DFT results

Formula, Case, Method, Remark, Result
"bare θ-TaN(0001), ending in Ta", "surface Ta atom (bonded to 3 N, and to Cl of the adsorbate; level with the adsorbate-free surface's top heavy atom; one of 6 alike) beside reacted MoCl5 (split into Cl2Mo (on Ta) and 3 × Cl (on Ta)), coverage 1.12 per nm²", r2SCAN ΔSCF on r2SCAN+rVV10 geometries, "its lab check passed, but had no case like this; the surface is metastable, as it has a lower form; its calibration, in a metal, may not carry over; other products may be lower", "core-level Ta 4f7/2 binding energy (from the Fermi level, calibrated to one measured line) 22.94 eV"
clean (110) surface of tantalum, "surface Ta atom (bonded to 10 Ta, and to B of the adsorbate; level with the adsorbate-free surface's top heavy atom) beside the adsorbed product of the step BCl3 → BCl2* + Cl*, θ = 0.81 nm⁻²", PBEsol ΔSCF on r2SCAN+rVV10 geometries, "its lab check passed, but had no case like this; the product may have lower forms", "core-level Ta 4f7/2 binding energy (from the Fermi level, calibrated to one measured line) 21.92 eV; core-level Ta 4f7/2 binding-energy shift (relative to the substrate's own line) 0.36 eV"